Computed values

* hydroxylated α-cristobalite SiO₂(101) (single silanols, 4.9 OH/nm²), C atom (in a molecule with no bond to the surface; bonded to 2 H and 2 C; C-C 1.52 Å) of intact adsorbed butanal, θ = 0.61 nm⁻²: r²SCAN ΔSCF on r²SCAN+rVV10 geometries (remark: its lab check passed, but had no case like this; at best metastable, as a reacted form is lower) E_B(C 1s) (adsorbate-free surface E_vac = 0, calibrated to one experimental line) 290.77 eV